According to ωB97X-D3(BJ), the vapor-phase ligand metathesis of Ni(CH<sub>2</sub>CHCH<sub>2</sub>)<sub>2</sub> with Zn(C<sub>2</sub>H<sub>5</sub>)<sub>2</sub> giving Ni(CH<sub>2</sub>CHCH<sub>2</sub>)(C<sub>2</sub>H<sub>5</sub>) and Zn(CH<sub>2</sub>CHCH<sub>2</sub>)(C<sub>2</sub>H<sub>5</sub>) has a Zn-C distance (new bond in the second product) of 1.96 Å, a Zn-C Mayer bond order (new bond in the second product) of 1.02 and a Hirshfeld charge on the Zn in the second product of 0.49 e. At the ωB97X-D3(BJ) level, gaseous ZnMe(hfac)⁻ (doublet, anion of: (hexafluoroacetylacetonato)(methyl)zinc) shows a Zn-C distance (center to ligand) of 1.973 Å, a Zn-O distance (center to ligand) of 1.929 Å, a C-Zn-O angle of 130 degrees and a O-Zn-O angle of 100 degrees.